{"compound": "amorphous InGaZnO4", "system": "O atom (bonded to 1 In, 2 Ga and 1 Zn; 3.41 Å from the defect) at interstitial H (charge -1; as a hydroxyl; nearest metals Zn at 2.5 Å, Zn at 2.5 Å, Ga at 2.7 Å, In at 2.9 Å and Ga at 3.0 Å)", "method": "LAK on r²SCAN geometries", "remark": "such values missed their lab check; a learned potential made the glass; it may ionize in a larger cell; metals trap two of the electrons, and in HSE06 such forms are almost never as stable as charge +1", "oxygen-17 quadrupolar coupling C_Q [MHz]": -3.00}